Relaxed structures from a DFT study of these cases:
- an O vacancy with 2 Al in place of 2 Hf beside it near the interface of amorphous HfO2 on amorphous In2O3
- an O vacancy near the interface of amorphous HfO2 on amorphous In2O3

They can include metastable forms and reference structures, such as a clean host or a free molecule. Learned potentials proposed many of the starting structures, and made any amorphous part.

A periodic cell (Al2Hf38In52O157), relaxed in r2SCAN:
249
Lattice="11 0 0 0 11 0 0 0 26.2338" pbc="T T T"
O 10.838 9.525 0.012
O 9.493 7.174 0.239
Hf 7.69 8.197 0.19
Hf 5.66 5.445 0.338
O 5.818 9.488 0.259
O 0.012 4.612 0.405
In 1.842 5.737 0.487
O 3.961 6.426 0.531
In 9.809 0.292 0.596
O 1.038 0.825 0.606
O 7.696 0.95 0.731
O 2.717 3.704 0.998
O 2.802 9.646 1.139
In 5.717 0.348 1.404
In 0.76 2.949 1.447
In 4.352 8.272 1.428
O 3.764 1.276 1.6
O 8.657 9.382 1.643
O 6.562 7.181 1.659
O 9.896 2.021 1.895
In 10.707 8.318 1.889
In 7.908 2.872 2.064
O 5.611 4.585 2.125
O 1.493 7.203 2.063
In 2.126 0.136 2.469
O 6.092 2.001 2.675
In 4.19 3.06 2.704
O 0.997 4.708 2.929
O 8.239 4.685 3.138
O 0.224 10.133 3.08
O 5.649 10.121 3.207
O 1.36 1.929 3.307
In 7.518 9.126 3.323
O 4.295 7.449 3.401
In 6.462 5.948 3.482
In 10.161 5.322 3.659
O 9.969 7.438 3.72
In 2.373 6.398 3.766
In 10.29 1.402 3.921
O 8.258 1.945 4.088
O 3.505 4.494 4.173
O 2.716 10.501 4.494
In 6.351 0.885 4.574
O 4.321 1.971 4.639
O 7.133 7.574 4.559
In 1.592 3.563 4.683
O 10.434 3.391 4.816
In 4.298 8.999 4.881
O 7.963 10.383 4.903
In 0.836 9.539 5.039
O 2.281 7.987 5.279
O 6.402 4.983 5.422
In 8.273 3.571 5.462
O 1.267 5.552 5.558
O 10.771 0.424 5.683
O 9.23 5.462 5.72
In 8.945 7.492 5.671
In 4.811 3.652 5.81
In 3.239 0.805 6.129
O 5.154 10.674 6.125
O 6.693 2.364 6.202
O 1.863 2.509 6.465
O 10.396 8.829 6.467
In 9.055 10.531 6.63
O 4.671 7.892 6.671
In 10.783 4.804 7.001
In 2.637 6.666 6.982
O 4.174 5.12 7.227
In 6.009 6.25 7.168
O 7.602 7.782 7.285
O 9.673 2.963 7.431
O 4.252 2.263 7.465
In 0.38 1.495 7.557
O 1.917 10.814 7.583
In 6.034 1.268 7.837
In 5.848 9.201 8.017
O 7.469 10.719 7.988
O 1.601 4.941 8.11
O 10.196 6.38 8.274
O 10.182 10.99 8.406
In 2.988 3.523 8.51
O 7.354 4.969 8.578
O 1.781 7.616 8.616
In 0.411 9.161 8.562
O 4.709 10.845 8.937
In 8.385 6.93 9.059
O 5.795 7.337 9.095
O 1.591 2.059 9.396
In 8.774 3.275 9.352
In 2.713 0.238 9.586
O 6.661 2.162 9.646
In 0.754 5.962 9.711
O 9.594 8.735 9.703
O 10.525 4.192 9.92
In 8.675 10.652 9.992
In 6.094 4.313 10.145
O 4.101 4.025 10.172
O 6.728 9.688 10.343
O 1.376 9.898 10.398
O 9.34 1.59 10.681
In 5.686 0.455 10.809
O 8.008 6.989 11.143
In 5.951 7.766 11.09
In 0.51 2.848 11.152
O 7.867 4.027 11.265
O 3.735 0.738 11.407
O 1.721 4.748 11.419
O 0.444 7.105 11.41
O 5.767 5.697 11.777
O 3.6 7.383 11.808
In 9.629 8.192 11.786
In 1.868 8.635 11.942
In 3.687 5.17 11.953
O 8.753 10.098 12.246
In 8.166 2.307 12.37
O 6.605 0.878 12.596
O 1.321 1.823 12.838
O 10.293 3.692 12.804
In 7.803 5.531 12.806
In 0.34 5.486 12.923
O 5.741 8.597 13
In 3.429 1.805 13.148
O 4.418 3.589 13.226
O 0.14 9.027 13.171
O 9.526 6.718 13.405
Al 4.213 7.837 13.477
In 10.241 10.841 13.627
O 3.029 9.129 13.697
In 7.02 10.09 13.733
O 9.304 1.665 13.98
O 7.223 3.585 14.035
O 4.068 6.167 14.175
O 1.502 4.24 14.353
Hf 0.234 2.739 14.547
O 1.01 6.684 14.526
O 6.853 6.092 14.593
Hf 5.404 4.478 14.813
O 3.991 0.764 14.935
O 9.155 9.564 14.943
O 0.6 0.615 15.045
Hf 10.456 7.902 14.96
In 2.336 10.448 15.142
O 6.975 0.617 15.375
Hf 8.024 2.429 15.603
O 9.732 3.83 15.609
Hf 2.49 5.718 15.578
O 6.822 8.867 15.575
O 0.948 8.926 15.779
O 3.615 4.022 15.907
O 9.207 6.732 16.227
O 5.932 2.804 16.258
Al 5.143 1.057 16.368
Hf 7.139 7.097 16.359
O 9.293 1.119 16.505
O 0.977 2.537 16.527
O 3.172 7.466 16.464
Hf 8.179 10.336 16.649
O 5.668 5.59 16.659
Hf 9.405 4.903 17.26
Hf 0.142 0.82 17.379
O 1.723 5.177 17.37
O 1.98 10.614 17.351
O 5.791 10.679 17.38
O 8.044 3.436 17.453
Hf 1.942 8.501 17.481
O 10.218 9.958 17.466
O 3.844 1.439 17.626
Hf 2.61 3.219 17.577
O 7.967 8.613 17.89
Hf 6.23 4.231 17.968
O 0.373 7.379 18.081
O 7.632 5.819 18.202
O 4.367 3.803 18.522
O 8.034 10.989 18.68
O 10.573 4.479 18.768
O 1.512 1.661 18.9
Hf 9.911 8.605 18.94
O 10.118 1.589 19.045
Hf 6.417 9.826 19.031
Hf 3.017 0.288 19.207
O 5.777 7.908 19.217
O 2.817 9.187 19.221
Hf 1.163 5.851 19.389
O 2.098 3.929 19.61
O 3.028 6.496 19.552
O 8.968 7.218 19.985
Hf 0.217 2.964 20.1
O 6.128 4.587 20.094
O 4.811 10.522 20.089
Hf 7.062 6.523 20.218
O 10.286 9.996 20.295
Hf 8.841 0.736 20.388
Hf 3.972 7.916 20.429
Hf 4.085 3.746 20.497
O 3.79 1.763 20.599
O 7.096 1.91 20.639
O 0.402 7.577 20.565
O 7.149 10.305 21.021
O 0.249 4.997 21.163
O 1.851 10.896 21.193
O 9.526 2.584 21.306
O 8.373 5.22 21.319
O 5.396 6.872 21.458
Hf 5.587 0.818 21.568
Hf 0.812 9.232 21.713
Hf 7.37 3.599 21.841
Hf 9.842 6.602 21.849
O 1.058 2.556 21.972
O 3.147 4.772 21.953
O 7.744 7.668 22.034
O 2.727 8.198 21.992
O 5.287 2.941 22.188
O 9.226 0.241 22.378
O 9.973 8.611 22.64
O 4.175 0.059 22.768
Hf 2.354 1.114 22.846
Hf 8.011 9.642 22.852
Hf 1.274 4.51 23
O 0.661 6.558 23.147
O 6.372 4.91 23.157
Hf 10.143 1.882 23.267
Hf 6.357 6.928 23.358
O 6.71 0.431 23.497
O 8.139 2.882 23.525
Hf 4.375 4.451 23.603
O 6.11 8.953 23.625
O 0.704 0.695 23.821
O 2.925 2.878 23.825
O 1.128 9.141 23.795
O 9.249 6.351 23.909
O 4.454 6.515 23.884
Hf 2.568 7.39 23.932
O 10.697 3.754 23.979
O 2.442 5.293 24.507
Hf 4.965 10.38 24.536
Hf 10.442 7.961 24.662
O 8.55 9.091 24.791
O 3.05 0.464 24.905
O 3.504 8.956 24.886
O 9.296 1.234 25.026
Hf 7.369 1.867 25.104
In 9.398 4.848 25.372
O 6.828 6.641 25.38
O 4.976 3.909 25.478
O 5.44 1.166 25.607
O 1.278 7.476 25.587
Hf 1.775 10.065 25.619
In 3.509 2.272 25.877
O 7.768 3.731 26.222

A periodic cell (Al2Hf38In52O157), relaxed in r2SCAN:
249
Lattice="11 0 0 0 11 0 0 0 26.2338" pbc="T T T"
O 7.737 3.755 0.004
O 10.796 9.502 0.037
O 9.467 7.147 0.244
Hf 7.669 8.172 0.196
Hf 5.693 5.401 0.339
O 5.796 9.462 0.268
O 0.017 4.579 0.405
In 1.844 5.712 0.472
O 3.975 6.375 0.512
In 9.779 0.287 0.599
O 1.007 0.782 0.667
O 7.662 0.961 0.744
O 2.714 3.686 1.017
O 2.782 9.605 1.172
In 5.701 0.318 1.425
In 4.331 8.223 1.407
In 0.755 2.922 1.466
O 3.753 1.253 1.621
O 6.568 7.119 1.645
O 8.628 9.37 1.646
O 9.878 2.008 1.914
In 10.697 8.294 1.9
In 7.887 2.849 2.085
O 5.608 4.544 2.132
O 1.485 7.164 2.058
In 2.118 0.11 2.498
O 6.082 1.965 2.708
In 4.188 3.028 2.729
O 0.985 4.674 2.945
O 0.217 10.096 3.105
O 8.229 4.658 3.15
O 5.645 10.097 3.235
O 1.351 1.905 3.329
In 7.516 9.11 3.338
O 4.296 7.408 3.387
In 6.445 5.92 3.489
In 10.15 5.291 3.665
O 9.959 7.407 3.719
In 2.367 6.363 3.762
In 10.281 1.381 3.939
O 8.25 1.922 4.115
O 3.505 4.461 4.191
O 2.718 10.477 4.513
In 6.352 0.855 4.608
O 7.124 7.548 4.555
O 4.328 1.936 4.672
In 1.588 3.537 4.7
O 10.429 3.367 4.844
In 4.297 8.962 4.871
O 7.965 10.354 4.927
In 0.839 9.516 5.056
O 2.283 7.958 5.269
O 6.4 4.952 5.434
In 8.264 3.55 5.485
O 1.269 5.532 5.562
O 10.773 0.406 5.701
O 9.224 5.444 5.723
In 8.944 7.475 5.667
In 4.814 3.619 5.837
In 3.249 0.772 6.153
O 6.695 2.333 6.243
O 5.154 10.617 6.151
O 1.877 2.483 6.478
O 10.399 8.806 6.478
O 4.665 7.845 6.663
In 9.06 10.509 6.653
In 10.781 4.787 6.997
In 2.644 6.641 6.978
O 4.18 5.091 7.245
In 6.015 6.224 7.185
O 7.605 7.768 7.271
O 4.256 2.227 7.501
O 9.678 2.95 7.456
In 0.389 1.482 7.568
O 1.927 10.79 7.599
In 6.047 1.258 7.9
In 5.838 9.194 7.977
O 7.476 10.698 8.011
O 1.602 4.915 8.107
O 10.19 6.351 8.277
O 10.193 10.982 8.421
In 2.997 3.511 8.528
O 7.355 4.954 8.594
O 1.787 7.596 8.61
In 0.433 9.157 8.568
O 4.742 10.814 8.978
In 8.388 6.937 9.057
O 5.837 7.359 9.098
O 1.605 2.041 9.404
In 8.791 3.276 9.375
In 2.747 0.23 9.595
O 6.673 2.136 9.711
In 0.759 5.946 9.702
O 9.613 8.724 9.7
O 10.538 4.188 9.952
In 8.698 10.645 10.015
O 4.119 4.039 10.174
In 6.113 4.298 10.176
O 6.767 9.698 10.411
O 1.402 9.891 10.398
O 9.37 1.591 10.702
In 5.717 0.434 10.892
O 8.032 6.986 11.146
In 5.986 7.777 11.103
In 0.515 2.817 11.153
O 7.889 4.021 11.283
O 3.76 0.766 11.41
O 1.743 4.729 11.421
O 0.462 7.089 11.397
O 5.799 5.697 11.797
O 3.668 7.397 11.766
In 9.655 8.187 11.786
In 1.895 8.598 11.915
In 3.708 5.174 11.955
O 8.811 10.103 12.248
In 8.205 2.313 12.404
O 6.656 0.856 12.697
O 1.31 1.793 12.838
O 10.289 3.652 12.817
In 7.825 5.534 12.819
In 0.343 5.45 12.9
O 5.805 8.589 13.049
In 3.424 1.817 13.156
O 4.449 3.586 13.221
O 0.186 9.018 13.167
O 9.553 6.694 13.393
Al 4.259 7.835 13.452
In 10.318 10.853 13.59
O 3.052 9.095 13.653
In 7.067 10.081 13.824
O 9.293 1.625 14.026
O 7.271 3.602 14.062
O 4.092 6.173 14.13
O 1.499 4.228 14.355
O 1.052 6.695 14.439
Hf 0.234 2.73 14.57
O 6.883 6.15 14.605
O 4.088 0.683 14.826
Hf 5.431 4.508 14.803
Hf 10.501 7.884 14.944
O 9.199 9.566 14.912
O 0.67 0.602 15.043
In 2.388 10.383 15.1
Hf 2.512 5.769 15.539
O 6.943 0.604 15.647
O 9.734 3.847 15.619
Hf 8.056 2.435 15.657
O 6.857 8.955 15.729
O 0.958 8.868 15.82
O 3.641 4.105 15.869
O 5.966 2.874 16.233
O 9.226 6.754 16.235
Al 5.159 1.082 16.288
Hf 7.165 7.108 16.387
O 3.233 7.501 16.409
O 9.419 1.143 16.509
O 0.961 2.579 16.539
O 5.692 5.622 16.649
Hf 8.41 10.34 16.693
O 2.126 10.581 17.211
O 3.787 1.667 17.305
Hf 9.438 4.909 17.283
O 1.715 5.244 17.321
Hf 0.298 0.811 17.383
Hf 2.603 3.312 17.536
O 8.078 3.433 17.493
Hf 2.002 8.447 17.523
O 10.307 9.972 17.54
O 5.193 10.753 17.696
Hf 6.241 4.253 17.944
O 8.044 8.688 17.976
O 0.366 7.345 18.061
O 7.651 5.829 18.19
O 4.368 3.896 18.497
O 7.859 0.156 18.568
Hf 3.39 0.303 18.84
O 10.613 4.435 18.767
O 1.688 1.597 18.855
Hf 9.958 8.542 18.991
Hf 6.414 9.806 19.017
O 10.238 1.508 19.056
O 5.807 7.878 19.124
O 2.713 9.343 19.228
Hf 1.176 5.87 19.389
O 2.926 6.781 19.372
O 2.132 3.948 19.593
O 8.94 7.191 19.998
Hf 0.293 2.911 20.102
O 6.125 4.57 20.098
Hf 7.028 6.525 20.229
O 4.093 1.678 20.29
O 10.205 9.973 20.317
O 4.794 10.219 20.271
Hf 8.856 0.729 20.355
Hf 3.962 8.105 20.418
Hf 4.131 3.688 20.466
O 0.352 7.562 20.545
O 7.111 1.88 20.697
O 7.199 10.28 20.956
O 0.261 4.977 21.164
O 9.57 2.54 21.275
O 8.371 5.186 21.308
O 5.348 6.953 21.408
O 1.676 10.923 21.458
Hf 5.594 0.751 21.567
Hf 7.338 3.592 21.839
Hf 0.771 9.228 21.751
O 3.147 4.721 21.915
Hf 9.825 6.566 21.85
O 1.097 2.552 21.997
O 7.719 7.634 22.042
O 2.693 8.209 21.978
O 5.238 2.905 22.182
O 9.205 0.238 22.378
O 9.936 8.589 22.656
O 4.143 0.159 22.81
Hf 8.008 9.628 22.844
Hf 2.256 1.083 22.989
Hf 1.262 4.497 22.992
O 6.319 4.93 23.093
O 0.657 6.571 23.126
Hf 10.094 1.878 23.289
Hf 6.284 6.948 23.341
O 6.698 0.423 23.492
O 8.111 2.89 23.528
Hf 4.339 4.437 23.585
O 6.066 8.976 23.573
O 4.396 6.513 23.832
O 1.085 9.159 23.828
O 2.9 2.888 23.878
O 9.259 6.329 23.919
Hf 2.532 7.393 23.921
O 0.622 0.766 24.02
O 10.669 3.762 23.958
O 2.42 5.297 24.498
Hf 4.931 10.381 24.536
Hf 10.413 7.947 24.668
O 8.512 9.073 24.788
O 3.48 8.948 24.889
O 3.02 0.439 24.98
O 9.227 1.236 25.041
Hf 7.321 1.882 25.111
O 6.784 6.648 25.348
In 9.397 4.839 25.386
O 5.002 3.884 25.452
O 5.418 1.143 25.62
O 1.255 7.466 25.595
Hf 1.74 10.037 25.671
In 3.517 2.272 25.897

A periodic cell (Al2Hf38In52O157), relaxed in r2SCAN:
249
Lattice="11 0 0 0 11 0 0 0 26.2338" pbc="T T T"
O 10.862 9.509 0.009
O 9.517 7.15 0.245
Hf 7.707 8.161 0.206
Hf 5.647 5.455 0.348
O 5.827 9.463 0.262
O 0.002 4.603 0.419
In 1.836 5.712 0.536
O 3.948 6.426 0.523
In 9.819 0.257 0.624
O 1.05 0.841 0.578
O 7.717 0.913 0.743
O 2.723 3.691 0.994
O 2.786 9.678 1.109
In 5.728 0.339 1.399
In 0.762 2.933 1.427
In 4.301 8.283 1.394
O 3.781 1.278 1.593
O 8.674 9.358 1.645
O 6.575 7.152 1.652
O 9.903 2.006 1.893
In 10.738 8.319 1.889
In 7.921 2.872 2.065
O 5.616 4.586 2.128
O 1.537 7.235 2.067
In 2.126 0.15 2.45
O 6.104 2 2.663
In 4.2 3.062 2.705
O 1.018 4.741 2.914
O 8.249 4.693 3.128
O 0.218 10.16 3.065
O 5.652 10.133 3.207
O 1.371 1.946 3.288
In 7.525 9.148 3.325
O 4.295 7.467 3.366
In 6.476 5.954 3.485
In 10.169 5.331 3.645
O 10.022 7.446 3.728
In 2.383 6.415 3.778
In 10.299 1.419 3.92
O 8.267 1.967 4.092
O 3.519 4.511 4.168
O 7.178 7.58 4.544
O 2.708 10.528 4.476
In 6.36 0.911 4.569
O 4.33 1.995 4.643
In 1.602 3.581 4.666
O 10.449 3.411 4.793
In 4.277 9.024 4.825
O 7.965 10.409 4.897
In 0.833 9.556 5.027
O 2.275 8.008 5.271
O 6.411 5.015 5.432
In 8.287 3.593 5.464
O 1.304 5.556 5.576
O 10.775 0.452 5.683
O 9.251 5.477 5.716
In 8.975 7.505 5.675
In 4.803 3.691 5.82
In 3.23 0.835 6.117
O 5.144 10.685 6.098
O 6.678 2.406 6.182
O 1.854 2.523 6.441
O 10.404 8.861 6.461
O 4.686 7.896 6.579
In 9.068 10.553 6.626
In 10.807 4.828 7.009
In 2.652 6.675 6.988
O 4.19 5.15 7.248
In 6.015 6.3 7.175
O 7.614 7.815 7.289
O 9.639 3.021 7.427
O 4.229 2.298 7.48
In 0.369 1.544 7.553
O 1.924 10.841 7.568
In 6.037 1.326 7.824
In 5.821 9.286 7.855
O 7.473 10.78 7.941
O 1.59 4.942 8.16
O 10.267 6.459 8.214
O 10.209 0.019 8.407
In 2.979 3.533 8.575
O 7.309 5.114 8.641
O 1.826 7.623 8.621
In 0.467 9.178 8.582
O 4.752 10.864 8.904
In 8.489 6.995 9.039
O 5.67 7.51 9.052
In 8.668 3.375 9.331
O 1.51 2.106 9.384
In 2.719 0.27 9.547
O 6.644 2.346 9.574
In 0.755 6.012 9.75
O 9.655 8.753 9.699
O 10.376 4.339 9.948
In 8.775 10.728 9.99
O 4.04 4.289 10.182
In 6.021 4.512 10.213
O 1.461 9.877 10.4
O 6.843 9.908 10.387
O 9.328 1.748 10.667
In 5.731 0.648 10.75
In 6.094 8.015 10.951
O 3.791 1.199 11.091
In 0.331 2.894 11.131
O 8.023 7.054 11.111
O 7.716 4.127 11.35
O 1.558 4.706 11.457
O 0.516 7.16 11.477
In 9.708 8.232 11.822
O 5.635 5.927 11.923
In 3.485 5.036 12.095
In 2.002 8.734 12.091
O 9.003 10.221 12.097
O 3.494 7.303 12.28
In 8.209 2.426 12.435
O 6.7 0.937 12.534
O 0.994 1.716 12.812
O 10.142 3.788 12.868
In 7.826 5.613 12.862
O 5.789 8.644 12.888
In 0.252 5.575 13.023
In 3.253 1.442 13.063
O 4.254 3.318 13.219
O 2.727 10.362 13.205
Al 5.049 7.041 13.344
O 0.196 8.988 13.337
O 9.479 6.821 13.445
In 10.448 10.957 13.467
In 7.116 10.13 13.615
O 9.296 1.669 14.047
O 7.181 3.652 14.157
O 4.03 5.8 14.242
O 1.471 4.209 14.299
O 6.526 6.389 14.341
Hf 0.164 2.762 14.584
O 9.019 9.652 14.706
Hf 5.218 4.16 14.836
O 0.777 6.574 14.841
O 4.007 0.798 15.101
O 0.529 0.626 15.178
Hf 10.498 8.143 15.156
In 2.357 10.551 15.235
O 6.979 0.597 15.268
O 6.735 8.86 15.513
Hf 2.424 5.641 15.642
Hf 8.008 2.358 15.65
O 9.701 3.804 15.665
O 1.302 8.874 15.747
O 3.514 3.857 15.983
O 9.081 6.703 16.186
Hf 7.072 7.086 16.292
O 5.913 2.694 16.355
Al 5.125 1.027 16.487
O 5.765 5.421 16.521
Hf 8.07 10.24 16.528
O 9.186 1.018 16.635
O 0.887 2.513 16.613
O 3.244 7.272 16.56
O 10.122 9.559 16.991
Hf 9.356 4.91 17.283
Hf 0.107 0.799 17.377
O 1.678 5.088 17.427
O 6.066 10.805 17.446
O 8.041 3.402 17.502
Hf 2.059 8.398 17.575
O 1.798 10.525 17.581
O 3.807 1.327 17.739
Hf 2.555 3.148 17.681
O 7.763 8.494 17.782
Hf 6.225 4.173 17.979
O 0.388 7.427 18.131
O 7.567 5.797 18.219
O 4.349 3.747 18.554
O 10.521 4.482 18.809
Hf 9.75 8.699 18.814
O 8.38 10.519 18.787
O 1.475 1.662 18.944
O 10.081 1.57 19.063
Hf 6.481 9.781 19.096
O 3.058 9.127 19.232
Hf 2.971 0.237 19.32
Hf 1.111 5.819 19.424
O 5.775 7.93 19.357
O 3.004 6.44 19.509
O 2.08 3.911 19.679
O 9.024 7.225 19.93
O 4.912 10.723 19.992
Hf 0.195 2.945 20.131
O 6.152 4.525 20.102
Hf 7.108 6.471 20.207
O 10.469 9.934 20.193
Hf 8.889 0.672 20.431
Hf 4.083 3.716 20.533
Hf 3.981 7.745 20.499
O 7.161 1.85 20.596
O 0.501 7.44 20.683
O 3.674 1.763 20.762
O 7.173 10.284 21.049
O 0.235 4.93 21.212
O 1.899 10.812 21.207
O 9.532 2.544 21.346
O 8.396 5.197 21.303
O 5.436 6.713 21.483
Hf 5.613 0.822 21.579
Hf 0.833 9.149 21.712
Hf 7.425 3.55 21.829
Hf 9.873 6.571 21.853
O 1.045 2.496 22
O 3.177 4.774 21.974
O 7.767 7.647 22.006
O 2.765 8.13 22.044
O 5.352 2.9 22.173
O 9.316 0.16 22.361
O 9.998 8.568 22.629
O 4.227 10.977 22.749
Hf 2.424 1.087 22.822
Hf 8.031 9.596 22.877
Hf 1.297 4.465 23.033
O 6.431 4.838 23.195
O 0.646 6.486 23.223
Hf 10.198 1.829 23.291
Hf 6.436 6.855 23.365
O 6.762 0.374 23.507
O 8.178 2.82 23.522
Hf 4.417 4.433 23.622
O 6.14 8.887 23.634
O 0.777 0.639 23.839
O 2.965 2.857 23.807
O 1.14 9.078 23.808
O 9.214 6.316 23.896
O 4.518 6.481 23.927
O 10.731 3.693 24.022
Hf 2.601 7.345 23.988
O 2.485 5.253 24.523
Hf 5.004 10.334 24.54
Hf 10.467 7.907 24.675
O 8.575 9.044 24.794
O 3.111 0.457 24.877
O 3.514 8.938 24.908
O 9.33 1.16 25.025
Hf 7.409 1.821 25.111
In 9.402 4.814 25.363
O 6.867 6.596 25.395
O 4.991 3.891 25.499
O 5.475 1.139 25.595
O 1.285 7.42 25.611
Hf 1.77 10.102 25.567
In 3.536 2.26 25.876
O 7.806 3.671 26.215

A periodic cell (Al2Hf38In52O157, charge +1, net moment 1 μB), relaxed in r2SCAN:
249
Lattice="11 0 0 0 11 0 0 0 26.2338" pbc="T T T"
O 10.869 9.516 0.015
Hf 7.702 8.186 0.211
O 5.836 9.486 0.247
Hf 5.621 5.479 0.348
O 9.511 7.161 0.252
O 0.019 4.605 0.417
O 3.935 6.462 0.539
In 9.83 0.27 0.615
O 1.068 0.835 0.579
In 1.835 5.732 0.558
O 7.726 0.921 0.736
O 2.733 3.702 0.986
O 2.814 9.671 1.122
In 5.736 0.352 1.393
In 0.778 2.935 1.436
In 4.354 8.3 1.457
O 3.785 1.282 1.583
O 6.545 7.194 1.667
O 8.675 9.363 1.657
O 9.919 2.006 1.893
In 10.724 8.326 1.908
In 7.936 2.868 2.065
O 5.609 4.599 2.119
O 1.513 7.234 2.098
In 2.146 0.142 2.467
O 6.11 2.009 2.661
In 4.202 3.062 2.699
O 1.023 4.724 2.918
O 8.261 4.698 3.106
O 0.229 10.158 3.077
O 5.648 10.12 3.188
O 1.382 1.935 3.298
In 7.514 9.129 3.331
O 4.292 7.465 3.418
In 6.491 5.939 3.481
In 10.178 5.322 3.651
O 9.998 7.44 3.739
In 2.385 6.41 3.796
In 10.308 1.401 3.918
O 8.275 1.954 4.084
O 3.519 4.496 4.174
O 2.715 10.504 4.493
In 6.355 0.895 4.56
O 4.328 1.97 4.629
O 7.151 7.568 4.559
In 1.608 3.567 4.679
O 10.455 3.394 4.803
In 4.293 9.006 4.896
O 7.955 10.396 4.9
In 0.835 9.541 5.04
O 2.279 7.998 5.308
O 6.417 4.978 5.418
In 8.294 3.561 5.477
O 1.288 5.55 5.569
O 10.772 0.424 5.685
O 9.243 5.454 5.715
In 8.957 7.483 5.678
In 4.819 3.654 5.804
In 3.237 0.809 6.126
O 5.154 10.68 6.121
O 6.7 2.362 6.192
O 1.861 2.512 6.472
O 10.394 8.832 6.473
In 9.051 10.531 6.624
O 4.673 7.893 6.677
In 10.797 4.808 7
In 2.647 6.671 7.005
O 4.182 5.118 7.232
In 6.014 6.248 7.154
O 7.602 7.776 7.285
O 9.679 2.969 7.428
O 4.255 2.266 7.452
In 0.378 1.49 7.557
O 1.911 10.813 7.587
In 6.031 1.256 7.81
In 5.849 9.195 8.02
O 7.466 10.711 7.986
O 1.604 4.944 8.128
O 10.192 6.38 8.275
O 10.174 10.989 8.407
In 2.981 3.511 8.499
O 7.354 4.964 8.578
O 1.776 7.618 8.638
In 0.397 9.154 8.562
O 4.693 10.845 8.923
In 8.377 6.922 9.059
O 5.786 7.325 9.088
In 8.771 3.276 9.349
O 1.585 2.051 9.409
In 2.694 0.218 9.591
O 6.662 2.159 9.616
In 0.743 5.966 9.72
O 9.578 8.73 9.703
O 10.512 4.199 9.94
In 8.665 10.656 9.981
In 6.074 4.296 10.119
O 4.084 3.979 10.183
O 6.716 9.684 10.339
O 1.343 9.896 10.419
O 9.344 1.593 10.686
In 5.672 0.463 10.769
O 7.984 6.989 11.15
In 5.919 7.758 11.075
In 0.509 2.845 11.155
O 7.843 4.013 11.263
O 3.724 0.675 11.424
O 1.7 4.75 11.436
O 0.411 7.105 11.429
O 5.732 5.684 11.757
O 3.546 7.371 11.834
In 9.603 8.197 11.78
In 3.669 5.145 11.949
In 1.836 8.641 11.968
O 8.744 10.108 12.232
In 8.171 2.299 12.372
O 6.584 0.898 12.551
O 10.291 3.685 12.814
In 7.758 5.515 12.779
O 1.337 1.844 12.878
In 0.316 5.498 12.925
O 5.684 8.6 12.964
In 3.45 1.731 13.167
O 0.112 9.009 13.22
O 4.374 3.561 13.254
O 9.486 6.701 13.41
Al 4.178 7.826 13.488
In 10.219 10.819 13.644
In 6.969 10.091 13.662
O 2.973 9.095 13.769
O 9.333 1.66 13.996
O 7.212 3.568 14.037
O 4.038 6.159 14.196
O 1.441 4.305 14.386
Hf 0.237 2.724 14.533
O 6.802 6.07 14.559
O 0.965 6.748 14.562
Hf 5.37 4.461 14.81
O 9.058 9.516 14.894
O 3.985 0.706 14.982
Hf 10.335 7.854 14.959
O 0.597 0.544 15.09
O 6.993 0.612 15.256
In 2.34 10.374 15.268
O 6.694 8.855 15.523
Hf 8.017 2.414 15.594
O 9.723 3.791 15.629
Hf 2.449 5.734 15.584
O 3.577 4.036 15.929
O 0.884 8.812 15.963
O 5.913 2.793 16.249
O 9.15 6.683 16.198
Hf 7.07 7.089 16.315
Al 5.14 1.079 16.392
O 3.114 7.55 16.433
O 0.971 2.502 16.517
O 9.229 1.069 16.568
Hf 8.083 10.315 16.576
O 5.63 5.587 16.668
O 10.296 9.855 17.234
Hf 9.377 4.884 17.263
Hf 0.143 0.816 17.378
O 1.651 5.188 17.352
O 6.061 10.839 17.4
O 8.017 3.422 17.452
O 1.931 10.51 17.485
O 3.828 1.406 17.629
Hf 2.577 3.252 17.595
Hf 2.037 8.394 17.751
O 7.88 8.537 17.755
Hf 6.214 4.22 17.974
O 7.608 5.812 18.203
O 0.294 7.434 18.201
O 4.354 3.761 18.546
O 10.534 4.469 18.79
O 8.335 10.61 18.77
O 1.522 1.709 18.883
Hf 9.753 8.722 18.871
O 10.129 1.564 19.055
Hf 6.467 9.84 19.088
Hf 3.042 0.329 19.273
O 2.861 6.71 19.294
O 5.794 7.976 19.335
O 3.144 9.247 19.273
Hf 1.043 5.857 19.435
O 2.095 3.995 19.619
O 4.974 10.875 19.941
O 9.015 7.25 19.969
Hf 0.234 2.955 20.12
O 6.153 4.551 20.078
Hf 7.111 6.495 20.215
O 10.4 9.966 20.274
Hf 8.905 0.699 20.441
Hf 4.089 3.723 20.527
Hf 3.967 7.776 20.486
O 7.18 1.884 20.61
O 0.488 7.49 20.721
O 3.644 1.798 20.764
O 7.177 10.297 21.045
O 0.229 4.958 21.2
O 1.89 10.844 21.169
O 9.566 2.557 21.328
O 8.4 5.217 21.299
O 5.42 6.743 21.453
Hf 5.649 0.856 21.61
Hf 0.822 9.202 21.748
Hf 7.432 3.578 21.835
O 3.187 4.83 21.926
Hf 9.861 6.601 21.886
O 1.076 2.541 21.975
O 7.759 7.656 22.021
O 2.766 8.147 22.027
O 5.354 2.923 22.161
O 9.286 0.198 22.384
O 9.985 8.596 22.664
O 4.23 10.986 22.724
Hf 2.433 1.104 22.793
Hf 8.029 9.617 22.885
Hf 1.298 4.489 23.026
O 6.421 4.87 23.174
O 0.641 6.503 23.23
Hf 10.204 1.851 23.288
Hf 6.425 6.88 23.38
O 6.756 0.399 23.498
O 8.179 2.841 23.514
Hf 4.409 4.459 23.611
O 6.135 8.912 23.624
O 0.773 0.651 23.783
O 2.973 2.88 23.78
O 1.147 9.092 23.822
O 9.208 6.335 23.914
O 4.512 6.507 23.917
O 10.736 3.72 24.007
Hf 2.596 7.364 23.991
O 2.494 5.27 24.504
Hf 4.999 10.353 24.537
Hf 10.466 7.929 24.698
O 8.565 9.071 24.809
O 3.104 0.473 24.861
O 3.519 8.957 24.896
O 9.344 1.195 25.026
Hf 7.418 1.849 25.118
In 9.414 4.832 25.378
O 6.854 6.618 25.403
O 4.991 3.919 25.483
O 5.478 1.163 25.588
O 1.291 7.431 25.62
Hf 1.794 10.102 25.596
In 3.541 2.273 25.865
O 7.82 3.676 26.212
